Calculated properties

amorphous In-Zn oxide (In:Zn = 1:1), In atom (bonded to 5 O; 3.19 Å from the defect) at an O vacancy holding one H (charge +1; as H on metal; the missing O was bonded to 4 In; nearest metals In at 2.1 Å, In at 2.2 Å, In at 2.8 Å, Zn at 3.2 Å and In at 3.2 Å) | r2SCAN (remark: not checked against measurements; a learned potential made the glass; includes a lasting rearrangement of the glass; without the cell's charged background, about 0.2 eV higher per unit of positive charge; with the core hole its sign may differ) | initial-state In 1s core-level shift (CLS) from the mean In binding energy in the defect-free film: 0.44 eV | initial-state chemical shift of the In 1s XPS binding energy from the same atom's defect-free value: -0.22 eV
gaseous AlI3, name: aluminium triiodide | PBE0-D3(BJ)//ωB97X-D3(BJ) (remark: not checked against measurements) | electron affinity (vertical): 0.49 eV | adiabatic electron affinity: 1.85 eV | vertical detachment energy of the anion: 2.72 eV
the reaction CuF* → Cu* + F* on Cu(111) | RPBE//rev-vdW-DF2 | reaction barrier measured from the adsorbed reactant: 0.23 eV | E_TS − E(gas-phase reactant): -1.55 eV
Sb dissolved interstitially in low-k organosilicate glass (SiCOH) with two CH3 groups for every three Si, most stable site in each amorphous cell, cell-averaged | PBEsol on r2SCAN geometries (remark: not checked against measurements; the glass is a bond-switching model) | transition level ε(2+/+) measured from the VBM: 0.10 eV | transition level ε(+/0) measured from the VBM: 2.44 eV | transition level ε(0/-) measured from the VBM: 4.16 eV
surface reaction CH2OH_ads → HCHO_ads + H_ads on single-crystal Mo(111) | RPBE//rev-vdW-DF2 (remark: not checked against measurements) | Δ_rE for separately adsorbed species: -0.88 eV
Si-doped tetragonal ZrO2 (P42/nmc) with 6.25% of the cation sites substituted, epitaxially strained to the (001) plane of the polar phase at +2% biaxial strain, in its own lowest-energy orientation, single Zr30Si2O64 SQS | LDA (remark: not checked against measurements; the tetragonal cell is distorted, and is tetragonal only on average) | minimum pseudocubic lattice parameter: 4.966 Å | intermediate pseudocubic lattice constant: 5.104 Å | length of the longest pseudocubic cell edge: 5.342 Å
an extra Ru atom in amorphous SiOₓ with x = 1.5, charge -1, Fermi level at mid-gap, mean over cells' lowest sites | r2SCAN+rVV10 on r2SCAN geometries (remark: not checked against measurements; the glass is a bond-switching model) | solution energy relative to bulk Ru: 2.24 eV | E_sol vs. isolated Ru atom: -4.43 eV
gas-phase reaction CuEt → CuH + C2H4 | CCSD(T)//PBE0-D3(BJ) (remark: not checked against measurements) | enthalpy of reaction at 298 K: 103.4 kJ/mol
amorphous SrTiO3 network, reaction Sr-O + H2O → Sr-OH + H-O of one molecule with one Sr-O bond, at one 2.59 Å bond picked as typical, with the attacked Sr bonded to 7 O, and the leaving O to 1 Ti and 3 Sr at angles of 106°, 110° and 118° to the bond, before the molecule comes | r2SCAN+rVV10 (remark: a learned potential made the glass) | QTAIM charge of the attacked Sr center: 1.63 e | q_Bader(leaving O): -1.27 e
gaseous GaH2(NEtMe), name: (ethylmethylamido)dihydridogallium | CCSD(T)//ωB97X-D3(BJ) (remark: not checked against measurements) | IE_ad: 7.92 eV
fluorine substituting for oxygen in amorphous indium gallium oxide with In:Ga = 1:2, mean across sites, E_F at CBM, reservoirs ½F2 and ½O2 | DD-PBE0 (remark: a learned potential made the glass; not checked against measurements; some sites trap no further electrons; some of its traps are shallow in r2SCAN, and may ionise in a larger cell) | ΔE_f (charge -1): 0.14 eV
Co (space group P6_3/mmc), decohesion at a (0001) layer of phosphorus atoms substituting for cobalt, Γ_P = 4.78 nm⁻² (1 per 4 primitive 2D cells), cell charge q = 0, cleaved between atomic planes spaced by 1.98 Å | PBEsol | tensile stress across the cleavage plane when rigidly opened by 2.2 Å: 4.82 GPa
reaction AlH(Cp)* → AlH* + (Cp)* on Al-terminated Al3Ti(110) | rev-vdW-DF2 (remark: this method missed its lab check; the saddle has no imaginary mode on a rigid slab) | reaction barrier measured from the adsorbed reactant: 0.62 eV
amorphous gallium zinc oxide with an atomic Ga:Zn ratio of 1:1, O atom (of a hydroxyl; neighbours Ga at 1.93 Å (which has 5 O), Zn at 2.05 Å (5 O); H at 0.988 Å; 0.99 Å from the defect) at interstitial H (charge -1; as a hydroxyl; nearest metals Ga at 2.4 Å, Ga at 2.5 Å, Zn at 2.5 Å, Ga at 2.7 Å and Ga at 2.9 Å) | HSE06 ΔSCF on r2SCAN geometries (remark: a learned potential made the glass; metals trap two of the electrons, and in HSE06 such forms are almost never as stable as charge +1; includes a lasting rearrangement of the glass; without the cell's charged background, about 0.2 eV higher per unit of positive charge) | ΔBE(O 1s) relative to the O mean in the defect-free film: 1.00 eV
gas-phase reaction TeH(NCO) → Te + HNCO | ωB97M-V//PBE0-D3(BJ) (remark: not checked against measurements; the products need a change of spin) | enthalpy of activation at 298 K (one step): 170.0 kJ/mol | ΔG^‡ for one step at 298 K, 1 bar: 171 kJ/mol | ΔG^‡ for one step at 500 K, 1 bar: 171 kJ/mol | ΔG^‡ for one step at 700 K, 1 bar: 171 kJ/mol
uncovered (110) face of tungsten, O atom (in C5O5W; bonded to C, and to W of the surface) of reacted W(CO)6 (split into C5O5W (on W) and CO (on W)), θ = 0.88 nm⁻² | r2SCAN on r2SCAN+rVV10 geometries (remark: other products may be lower) | atoms-in-molecules (AIM) charge on O in the ground state: -1.13 e | Bader atomic charge q(O) in the core-hole final state, hole charge counted: -0.75 e | screening electrons gained by the adsorbate with the core hole (Bader count, which overstates charge transfer): 0.87
L10 InMg | RPBE (remark: not checked against measurements) | G/A (ballistic) across (001): 0.846 ×10¹⁵ S/m² | G/A (ballistic) across (100): 0.921 ×10¹⁵ S/m² | G/A (ballistic) across (110): 0.995 ×10¹⁵ S/m² | G/A (ballistic) across (101): 0.913 ×10¹⁵ S/m² | G/A (ballistic) across (111): 0.980 ×10¹⁵ S/m² | orientation-averaged ballistic conductance per unit area: 0.936 ×10¹⁵ S/m²
OH-terminated m-ZrO2(-111) (4.5 bridging OH nm⁻²), Zr atom (in C7H12NOZr; bonded to O, N and 5 C, and to 2 O of the surface) of the adsorbed product of the step O-Zr(C5H5)(NMe2)2* + H2O → O-Zr(C5H5)(NMe2)(OH)* + HNMe2 (earlier: ZrCp(NMe2)3 binds at O-H and loses NMe2 as HNMe2), θ = 0.75 nm⁻² | r2SCAN on r2SCAN+rVV10 geometries (remark: the product may have lower forms) | atoms-in-molecules (AIM) charge on Zr in the ground state: 2.41 e | Bader atomic charge q(Zr) in the core-hole final state, hole charge counted: 2.33 e | screening electrons gained by the adsorbate with the core hole (Bader count, which overstates charge transfer): 0.42
hydroxylated monoclinic HfO2(-111) surface (2.3 terminal OH/nm², 2.3 bridging OH/nm²), surface Hf atom (bonded to 6 O, and to F of the adsorbate; 1.7 Å below the adsorbate-free surface's top heavy atom; Hf-O 1.96 to 2.56 Å, Hf-adsorbate F 2.33 Å) beside reacted NF3 (split into FN (on O) and 2 × F (on Hf)), θ = 0.76 nm⁻² | HSE06 ΔSCF on r2SCAN+rVV10 geometries (remark: its lab check passed, but had no case like this; its calibration, in a metal, may not carry over; other products may be lower; less sure for a transition metal in a compound) | Hf 4f7/2 BE (vs. E_vac of the adsorbate-free surface, one-point calibration to experiment): 21.89 eV
amorphous HfO2 on amorphous SiO2, O atom (bonded to 1 Si at 1.62 Å and 2 Hf at 2.20 to 2.22 Å; 2.5 Å from the defect's centre; 0.2 Å into the amorphous HfO2 from the interface) at an O vacancy with added F (charge -1; 1.6 Å into the amorphous HfO2 from the interface) in a stack | HSE06 ΔSCF (remark: atoms' shifts narrowly missed their lab check; one small model of the interface; includes a wider rearrangement of the stack; atoms move off their sites) | O 1s BE shift (reference: mean peak position inside the amorphous HfO2, defect absent): 0.29 eV
SiCl3I/IrSi(011), Si-terminated, axes b < a < c | rev-vdW-DF2 (remark: this method missed its lab check) | adsorption energy (negative values indicate binding): -0.63 eV | formation energy referenced to gas-phase HCl, SiH4, HI and H2: -3.63 eV
pristine RuAl(110), surface Ru atom (bonded to 6 Al and 4 Ru, and to 2 C and Co of the adsorbate; 0.1 Å above the adsorbate-free surface's top heavy atom) beside reacted dicobalt hexacarbonyl tert-butylacetylene (split into C10H9Co2O4 (on Al and Ru), 2 × CO (on Ru) and H (on Ru)), θ = 1.00 nm⁻² | r2SCAN ΔSCF on r2SCAN+rVV10 geometries (remark: its lab check passed, but had no case like this; other products may be lower) | E_B(Ru 3d5/2) − E_B(substrate Ru 3d5/2): 0.71 eV | Ru 3d5/2 XPS shift due to initial-state effects, measured from the substrate's own peak: 0.62 eV | Ru 3d5/2 final-state shift vs. the substrate line: 0.09 eV
hydroxylated (101) face of α-cristobalite SiO2 with 4.9 OH nm⁻² present as single silanols, band of the umbrella of CH3 bonded to O (mixed with the antisymmetric deformation of CH3 bonded to O; 3 modes per cell) at the reacting site after the step O-H* + Si(nPr)(OMe)3 → O-Si(nPr)(OMe)2* + MeOH, in-plane cell area of 1.6 nm² | rev-vdW-DF2 (remark: such values missed their lab check in r2SCAN+rVV10; the product may have lower forms) | harmonic vibrational frequency (intensity-weighted average): 1432 cm⁻¹
isolated Al⁰–Te⁰ atom pair, lowest-energy state found, zero impact parameter, as a function of c.m. collision energy | scalar-relativistic r2SCAN (remark: not checked against measurements) | closest-approach distance at 1 eV: 1.828 Å | closest-approach distance at 3 eV: 1.749 Å | closest-approach distance at 10 eV: 1.580 Å | closest-approach distance at 30 eV: 1.337 Å | closest-approach distance at 100 eV: 1.031 Å | closest-approach distance at 300 eV: 0.790 Å